Compound	Symmetry	Case	Functional	Remark	Result
Mo2 Re2 S5 Se2 Te1	Pm, no. 6	-	r2SCAN+rVV10+SOC	-	density of states within about 0.4 eV of the Fermi energy 0.421 states/eV per atom
Sc4 Se1 Te5	C2/m, no. 12	-	vdW-DF3-opt1	-	density of states within about 0.4 eV of the Fermi energy 0.240 states/eV per atom
C2 Mo1 Si1 Ti2	P-6m2, no. 187	N_{C} (next to 3 Mo and 3 Ti), on 1 of 16 sublattice sites	r2SCAN	-	density of states within about 0.4 eV of the Fermi energy 0.399 states/eV per atom
In4 Pt3	R-3m, no. 166	-	r2SCAN	-	density of states within about 0.4 eV of the Fermi energy 0.400 states/eV per atom
La4Te2SeS	P2/m	neutral La vacancy (next to 1 S, 2 Se and 3 Te), 32-atom cell	BLYP	-	density of states within about 0.4 eV of the Fermi energy 0.538 states/eV per atom
Sr2Au7Zn	P-4m2	neutral Au vacancy (site 4 of 5), 30-atom cell	HSE12s	-	density of states within about 0.4 eV of the Fermi energy 0.338 states/eV per atom
Sb1 Si1 V1	P4/nmm, no. 129	N_{i}^{×}, 24-atom host supercell	rSCAN	-	density of states within about 0.4 eV of the Fermi energy 0.359 states/eV per atom
Co2 Ga3 V1	P4/mmm, no. 123	Hg_{Ga} (13-fold site), on 1 of 12 sublattice sites	SOGGA	-	density of states within about 0.4 eV of the Fermi energy 0.691 states/eV per atom
A15 Ti3Pt	-	Y_{Pt}, x_Y = 25%	PBEsol	doubtful: the average over energy may be far from the value at the Fermi level itself, and can even change the other way	density of states within about 0.4 eV of the Fermi energy 1.318 states/eV per atom
C3 N5 Ta3 W5	Pm, no. 6	-	r2SCAN	-	density of states within about 0.4 eV of the Fermi energy 0.405 states/eV per atom
Y3Cu2Al	P4/mmm	neutral Cu-on-Al antisite, 24-atom cell	HSE06	-	density of states within about 0.4 eV of the Fermi energy 0.544 states/eV per atom
Al3 Co1 Ta2	R-3m, no. 166	Ti_{Ta}, on 1 of 8 sublattice sites	HSE06	-	density of states within about 0.4 eV of the Fermi energy 0.511 states/eV per atom
MgLa2Zn3Al4	C222	Hg substituting for Al (site 1 of 3), 1 in 12	r2SCAN	-	density of states within about 0.4 eV of the Fermi energy 0.330 states/eV per atom
Co1 Ge2 Ni1 Sc1	I-4m2, no. 119	C_{i}^{×}, 25-atom host supercell	PBEsol	-	density of states within about 0.4 eV of the Fermi energy 0.686 states/eV per atom; spin polarization around the Fermi energy -6.82 %; cell spin magnetic moment 4.209 Bohr magnetons; maximum spin magnetic moment on a single atom 0.634 Bohr magnetons
Hf3Ni2Si4	C2/m	Ge substituting for Si (3-fold site), 1 in 12	r2SCAN+rVV10	-	density of states within about 0.4 eV of the Fermi energy 0.351 states/eV per atom
Cu8 Pd1 Sc3	P3m1, no. 156	Pd_{Cu}^{×} (site 3 of 4), 36-atom host supercell	HISS	-	density of states within about 0.4 eV of the Fermi energy 0.438 states/eV per atom